Simulation summary

Formula  Case  Method  Remark  Result
single Ca atom on unsupported 1H-phase WS2 monolayer with a W vacancy and three of the S atoms bonded to it also missing, cut from the upper face  -  RPBE on r2SCAN+rVV10 geometries  the same calculation in r2SCAN+rVV10 missed its lab check  binding energy at the global-minimum site with respect to the free atom, positive if bound 3.25 eV; relative energy of the permeation transition state (reference: isolated atom) -2.07 eV; ΔE at the most stable site, relative to an adatom on the defect-free sheet -3.00 eV; transition-state energy of through-layer migration, adatom on the pristine layer as reference -1.82 eV
amorphous In-Ga-Zn oxide (In:Ga:Zn = 2:3:1)  O atom (bonded to 2 In and 1 Ga; 3.77 Å from the defect) at an O vacancy (charge +2; the missing O was bonded to 2 In, 1 Ga and 1 Zn; nearest metals Ga at 1.7 Å, Zn at 2.1 Å, In at 2.4 Å, In at 2.5 Å and In at 3.5 Å)  r2SCAN meta-GGA  not checked against measurements; a learned potential made the glass; includes a lasting rearrangement of the glass; without the cell's charged background, about 0.2 eV higher per unit of positive charge; with the core hole its sign may differ  initial-state O 1s core-level shift (CLS) from the mean O binding energy in the defect-free film 0.20 eV; O 1s BE shift (initial state only, same atom, defective minus pristine) 0.17 eV
clean 2×1-reconstructed Si(001) surface with one Sn atom at the nearest like surface site to which the reaction site is not bonded  reaction AsH3(g) → AsH2* + H* (dissociative adsorption) at the two atoms of one dimer (bare Si and bare Si), 2.36 nm² cell  transition-state theory on HSE06-D3(BJ)//r2SCAN+rVV10  r2SCAN+rVV10 missed its lab check on barriers  log10 of the rate in s⁻¹ per unoccupied site for gas-phase reactant at 1 Torr crossing the barrier at 1000 °C 4.4
the gas-phase ion-pair formation e⁻ + MoH(CO)3 → MoH(CO)2⁻ + CO⁺ + e⁻  -  PBE0-D3(BJ)//ωB97X-D3(BJ)  not checked against measurements; a ground state's spin is unsure  E_th (thermochemical, 0 K) 14.01 eV